First-principles data

Compound, Symmetry, Case, Theory, Theoretical largest gap near EF [eV], Theoretical gap between the highest occupied and lowest unoccupied levels [eV], measured
InGaAl2O6, Cm, "neutral O interstitial, 30-atom cell", HSE06@PBE, 4.487, 4.487, -
lithium chloride, P6₃mc, -, LAK, 6.565, 6.565, "LiCl (Fm-3m): band gap 9.5 eV (approximate, exciton absorption not clearly separated, optical absorption)"